1. (010)-oriented InGa2N3 surface (Cm, #8), 15.0 Å film: HSE06@PBE ionisation energy 6.02 eV
2. ordered SnSi1.5Ge0.5C2 (P3m1, #156): DFT-PBE formation energy 0.48 eV atom⁻¹
3. ordered Cd0.1Hg0.7Zn0.2Te (P1, #1): DFT-PBEsol enthalpy of mixing ΔH_mix from the Cm end members Cd4ZnTe5 and Hg4ZnTe5 1.338 meV/atom
4. Li4CdP2 (R-3m, #166): BLYP (remark: doubtful) conduction-band effective mass 0.54 m₀
5. Al3PAs2 (P3m1, #156), neutral aluminum vacancy (V_Al) (next to 3 As and 1 P), 24-atom cell, from the pure elements: DFT-PBEsol (remark: doubtful: it includes the strain energy of another functional's geometry) formation enthalpy 3.99 eV
6. (001)-oriented Ni surface (Fm-3m, #225), 5.2 Å film: DFT-PBE average DOS within approximately ±0.2 eV of the Fermi level 1.591 states/eV per atom, degree of spin polarisation around EF -77.38 %, maximum local spin moment 0.725 μB
7. Ti3Nb3Al2C4 (P3m1): WC average DOS within approximately ±0.4 eV of the Fermi level 0.325 states/eV per atom
8. ordered Ta0.5Nb0.5WSe1.5S2.5 (Pm, #6): PET-OMat-S (machine-learned potential) (remark: doubtful: it includes the strain energy of another functional's geometry) formation energy -0.82 eV atom⁻¹